V4InC2Sb [P-6m2], zinc substitutional on indium (Zn_In), substituted fraction x = 1/4 | DFT (r2SCAN) | near-Fermi-level density of states (DOS, window half-width ≈ 0.4 eV) 0.735 states/eV per atom
Ba8Pd3Cu [R-3m], nickel substitutional on palladium (Ni_Pd), substituted fraction x = 1/6 | r²SCAN+rVV10 | near-Fermi-level density of states (DOS, window half-width ≈ 0.4 eV) 0.769 states/eV per atom